Task: estimate the r2SCAN meta-GGA result for the (110) facet of HfTi2O6 (Pbcn).
Answer: E_vac − E_VBM 7.6 eV

Task: estimate the r2SCAN meta-GGA result for Ca2Hg9Zn8 (R-3m).
Answer: crystallographic density Dx 10.03 g cm⁻³, E_compound − E_competing phases 133 meV/atom, cohesive energy 1.14 eV atom⁻¹ and density of states at the Fermi level 0.42 per eV per atom

Q: What does strained cells' stresses (r2SCAN) give for LiMg2InSb4 (Pc) (temperature: 600, bands: hse06, carriers: holes, doping: 19)?
A: The longitudinal elastic stiffness given to AMSET is 58 GPa.

Q: What does an optimally tuned hybrid (PBE-based, with a spin-orbit correction) give for Zn3HfTi2N6 (P31m)?
A: The computed difference between the minimum direct gap and the fundamental gap with the optimally tuned hybrid functional is 0.32 eV.